First-principles data

We ran r2SCAN with spin–orbit coupling on Ni2KS2 in I4/mmm and found that its magnetic anisotropy energy density is 1.04 MJ/m³, its magnetic anisotropy energy (MAE) is 0.29 meV per magnetic atom, its magnetocrystalline anisotropy field μ₀H_A is 7.3 T, its hardness parameter κ is 3.20 and its upper bound on (BH)_max is 25 kJ/m³.
When Al4ZnCo3 in P4/mmm is calculated with r2SCAN with spin–orbit coupling, the magnetic anisotropy energy density is 0.034 MJ/m³ and the magnetic anisotropy energy (MAE) is 0.0069 meV per magnetic atom.
When Fe3NiP2 in Pmc21 is calculated with r2SCAN with spin–orbit coupling, the magnetic anisotropy energy density is 0.28 MJ/m³ and the magnetic anisotropy energy (MAE) is 0.038 meV per magnetic atom.
When Ga8Co4La in I4/mmm is calculated with r2SCAN with spin–orbit coupling, the magnetic anisotropy energy density is -0.036 MJ/m³ and the magnetic anisotropy energy (MAE) is -0.011 meV per magnetic atom.
When Ru4VZr3 in P4/mmm is calculated with r2SCAN with spin–orbit coupling, the magnetic anisotropy energy density is 0.088 MJ/m³ and the magnetic anisotropy energy (MAE) is 0.072 meV per magnetic atom.
We ran r2SCAN with spin–orbit coupling on Ga3V4 in I4/mmm and found that its magnetic anisotropy energy density is 0.092 MJ/m³ and its magnetic anisotropy energy (MAE) is 0.015 meV per magnetic atom.
We ran r2SCAN with spin–orbit coupling on Sn7Mn5 in I4mm and found that its magnetic anisotropy energy density is -1.21 MJ/m³ and its magnetic anisotropy energy (MAE) is -0.39 meV per magnetic atom.
We ran r2SCAN with spin–orbit coupling on Rh6CrTi in P4/mmm and found that its magnetic anisotropy energy density is 0.061 MJ/m³ and its magnetic anisotropy energy (MAE) is 0.042 meV per magnetic atom.
When AlGa2Fe6 in C2/m is calculated with r2SCAN with spin–orbit coupling, the magnetic anisotropy energy density is 0.27 MJ/m³, the magnetic anisotropy energy (MAE) is 0.031 meV per magnetic atom, the magnetocrystalline anisotropy field μ₀H_A is 0.43 T, the hardness parameter κ is 0.37 and the upper bound on (BH)_max is 388 kJ/m³.
We ran r2SCAN with spin–orbit coupling on RhNi9V2 in P4/mmm and found that its magnetic anisotropy energy density is 0.079 MJ/m³.
When AuPt9Fe2 in P4/mmm is calculated with r2SCAN with spin–orbit coupling, the magnetic anisotropy energy density is -0.71 MJ/m³ and the magnetic anisotropy energy (MAE) is -0.40 meV per magnetic atom.
When Pt4Fe3Ta2 in C2/m is calculated with r2SCAN with spin–orbit coupling, the magnetic anisotropy energy density is 1.38 MJ/m³, the magnetic anisotropy energy (MAE) is 0.38 meV per magnetic atom, the magnetocrystalline anisotropy field μ₀H_A is 4.7 T, the hardness parameter κ is 1.78 and the upper bound on (BH)_max is 108 kJ/m³.
We ran r2SCAN with spin–orbit coupling on Pt5CoSb in P4/mmm and found that its magnetic anisotropy energy density is 1.09 MJ/m³ and its magnetic anisotropy energy (MAE) is 0.79 meV per magnetic atom.
We ran r2SCAN with spin–orbit coupling on In5Fe2Sc4 in P2/m and found that its magnetic anisotropy energy density is 0.12 MJ/m³ and its magnetic anisotropy energy (MAE) is 0.089 meV per magnetic atom.
We ran r2SCAN with spin–orbit coupling on Y2CoGa in Amm2 and found that its magnetic anisotropy energy density is 0.055 MJ/m³ and its magnetic anisotropy energy (MAE) is 0.031 meV per magnetic atom.
We ran r2SCAN with spin–orbit coupling on V5Ge2Si in I4/mcm and found that its magnetic anisotropy energy density is 0.28 MJ/m³ and its magnetic anisotropy energy (MAE) is 0.048 meV per magnetic atom.